SrTl2P2 (space group P63/mmc) by PBEsol -> isotropic shear modulus μ (Hill approximation) 28.91 GPa, Young's modulus E in the Hill approximation 72.15 GPa, elastic stiffness coefficient c11 89.76 GPa, elastic stiffness coefficient c12 25.54 GPa, elastic stiffness coefficient c13 27.98 GPa, elastic stiffness coefficient c33 86.26 GPa
CdSbP (space group C2) by B3LYP -> isotropic shear modulus μ (Hill approximation) 19.62 GPa, Young's modulus E in the Hill approximation 48.98 GPa, Hill-averaged Poisson ratio 0.248, longitudinal sound velocity vl (polycrystalline) 3.396 km/s, vt (polycrystal) 1.966 km/s, θD from elastic constants 211.7 K
tetragonal ScZrIr2 (space group P4/mmm, no. 123) by MACE-MPA-0 (machine-learned potential) (remark: doubtful: it relaxed to a cell whose proportions differ from the given one's by over 8%) -> isotropic shear modulus μ (Hill approximation) 35.16 GPa, Young's modulus E in the Hill approximation 98.27 GPa, elastic stiffness coefficient c11 175.2 GPa, elastic stiffness coefficient c12 137.7 GPa, elastic stiffness coefficient c13 164.3 GPa, elastic stiffness coefficient c33 199.9 GPa
tetragonal TaRh2Ga (space group I4/mmm, no. 139) by PET-OMat-S (machine-learned potential) -> isotropic shear modulus μ (Hill approximation) 56.99 GPa, Young's modulus E in the Hill approximation 156.9 GPa, elastic stiffness coefficient c11 235.6 GPa, elastic stiffness coefficient c12 203.7 GPa, elastic stiffness coefficient c13 182.0 GPa, elastic stiffness coefficient c33 304.1 GPa